Computed values

r2SCAN gives triclinic ordered K0.5Li0.5BiF4 in P-1 a volume of 15.3 Å^3/atom. r2SCAN gives rhombohedral ZnLuPO in R-3m a volume of 15.7 Å^3/atom. r2SCAN gives Ti5WMn4 in P4/mmm a volume of 15.1 Å^3/atom. r2SCAN gives orthorhombic Ag2BaP4 in Fddd a volume of 21.9 Å^3/atom. r2SCAN gives tetragonal InBiSbO6 in P42nm a volume of 13.2 Å^3/atom. r2SCAN+rVV10 predicts that monoclinic InKRb2Cl6 in P21/c has a volume of 30.4 Å^3/atom. r2SCAN predicts that tetragonal Zn4Cu8La in I4/mmm has a volume of 14.1 Å^3/atom. r2SCAN+rVV10 gives orthorhombic InAuTe2 in Pbcn a volume of 31.8 Å^3/atom. r2SCAN predicts that hexagonal Ti6GeSb2 in P-62m has a volume of 18.0 Å^3/atom. r2SCAN+rVV10 gives rhombohedral CeNaPo2 in R-3m a volume of 35.7 Å^3/atom. r2SCAN+rVV10 predicts that tetragonal ordered ZrGe0.5Si0.5Te in P-4m2 has a volume of 22.6 Å^3/atom. r2SCAN+rVV10 predicts that cubic Ag3La3Sb4 in I-43d has a volume of 26.3 Å^3/atom. r2SCAN+rVV10 predicts that trigonal BiGaRbH in P3m1 has a volume of 27.1 Å^3/atom. r2SCAN+U gives K3VSi2O7 in Cmcm a volume of 13.7 Å^3/atom. r2SCAN gives trigonal AgCuPt in P3m1 a volume of 14.7 Å^3/atom. r2SCAN+rVV10 predicts that monoclinic PaAgSe3 in C2/m has a volume of 26.8 Å^3/atom. r2SCAN gives Ag2Zn3 in C2/m a volume of 15.2 Å^3/atom. r2SCAN predicts that ZrTi2Co9 in R-3m has a volume of 12.6 Å^3/atom. r2SCAN+rVV10 predicts that tetragonal UTl4Se5 in I4/m has a volume of 29.4 Å^3/atom. r2SCAN gives monoclinic Au8Mg2Ca in C2/m a volume of 18.2 Å^3/atom. r2SCAN gives hexagonal LaK3Ge2O7 in P63/mmc a volume of 18.7 Å^3/atom. r2SCAN predicts that monoclinic NpRh2K2S6 in C2/m has a volume of 23.0 Å^3/atom. r2SCAN gives tetragonal Pt9RhNb2 in P4/mmm a volume of 15.4 Å^3/atom. r2SCAN gives cubic In3Si23 in Pm-3n a volume of 20.3 Å^3/atom. r2SCAN gives trigonal AuNi2Te3 in P-3m1 a volume of 21.5 Å^3/atom. r2SCAN gives monoclinic SnRuLa in C2/m a volume of 24.1 Å^3/atom. r2SCAN+U predicts that rhombohedral Ti3Sn2VP6O24 in R3 has a volume of 13.3 Å^3/atom. r2SCAN predicts that orthorhombic Zn3PdLa in Cmcm has a volume of 19.4 Å^3/atom. r2SCAN+rVV10 predicts that orthorhombic HgLiCl3 in Cmc21 has a volume of 23.6 Å^3/atom. r2SCAN+rVV10 predicts that monoclinic CdKBr2Cl in P21/m has a volume of 29.7 Å^3/atom. r2SCAN gives orthorhombic NiV2 in Fmmm a volume of 12.1 Å^3/atom. r2SCAN predicts that cubic ZnRuNiSc in F-43m has a volume of 14.1 Å^3/atom.